First-principles data

According to MACE-MPA-0+D3(BJ) (machine-learned potential), Mg2TiGeO6 (space group R3) (-0.5% uniaxial strain along [0001]) has a strain energy of 0.192 meV per atom and a uniaxial stress (tension positive) of -1.220 GPa.
At the PET-OMAD-S (machine-learned potential) level, w-BN ([1-100] axis strained uniaxially by -1.2%) shows a strain energy of 2.345 meV per atom and a uniaxial stress (tension positive) of -10.54 GPa.
At the MACE-MPA-0 (machine-learned potential) level, tetragonal NiPtRu2 (space group P4mm, #99) (+2.4% biaxial (001) strain at constant perpendicular cell length) shows a strain energy of 24.70 meV per atom and an average in-plane stress (tensile positive) of 11.24 GPa.
According to DFT-LDA, CuAu-ordered AlGaN2 ([001] axis strained uniaxially by -3%) has a strain energy of 5.100 meV per atom.
At the PET-MAD-S 1.6 (machine-learned potential) level, CuPt-ordered In2AsSb (+3.6% shear, axes [1-100] and [11-20]) shows a strain energy of 2.721 meV per atom and a stress in shear of 0.824 GPa.
According to CHGNet 0.3.0+D3(BJ) (machine-learned potential), orthorhombic WMo3Se8 (space group Pmm2, #25) (-0.75% isotropic strain within the (010) plane) has a strain energy of 1.731 meV per atom and an average in-plane stress (tensile positive) of -1.882 GPa.
According to r2SCAN meta-GGA, Y2OTe2 (space group P-6m2) (-2% uniaxial strain along [0001]) has a strain energy of 6.358 meV per atom and a uniaxial stress (tension positive) of -3.685 GPa.
According to DFT (PBEsol), NiAs-type BaO (space group P63/mmc) (-2.4% uniaxial strain along [1-100]) has a strain energy of 2.805 meV per atom and a uniaxial stress (tension positive) of -1.746 GPa.
According to PET-OMAD-S (machine-learned potential), a 2D form of Ge5SiP6 (in-plane εxx = εyy = +1.2%) has a strain energy of 2.575 meV per atom and an average in-plane stress (tensile positive) of 1.030 N/m.
According to DFT (PBE), orthorhombic tridymite (SiO2) (space group C2221, #20) ([010] axis strained uniaxially by -3%) has a strain energy of 2.794 meV per atom and a uniaxial stress (tension positive) of -1.783 GPa.
At the PBE+D4 level, orthorhombic AlGa4As4Sb (space group Imm2, #44) ([001] axis strained uniaxially by -1.2%) shows a strain energy of 0.727 meV per atom and a uniaxial stress (tension positive) of -0.802 GPa.
According to PET-MAD-S 1.6 (machine-learned potential), monoclinic Nb4Ta2AsP5 (space group Cm, #8) ([010] axis strained uniaxially by +1%) has a strain energy of 1.074 meV per atom and a uniaxial stress (tension positive) of 2.147 GPa.
At the r2SCAN meta-GGA level, trigonal Li2ClBr (space group P3m1, #156) (+2% biaxial (0001) strain at constant perpendicular cell length) shows a strain energy of 2.896 meV per atom and an average in-plane stress (tensile positive) of 0.975 GPa.
According to MACE-MPA-0 (machine-learned potential), SnWO5 (space group Pmc21) (+2% uniaxial strain along [001], other dimensions held) has a strain energy of 0.790 meV per atom and a uniaxial stress (tension positive) of 0.754 GPa.
According to PET-OMat-S (machine-learned potential), Cs2Pb2Br5I (space group Cmmm) (+0.8% biaxial strain in the (010) plane) has a strain energy of 0.762 meV per atom and an average in-plane stress (tensile positive) of 0.334 GPa.
According to DFT (PBEsol), orthorhombic B5N2P3 (space group Imm2, #44) (+3% biaxial (010) strain at constant perpendicular cell length) has a strain energy of 26.51 meV per atom and an average in-plane stress (tensile positive) of 14.79 GPa.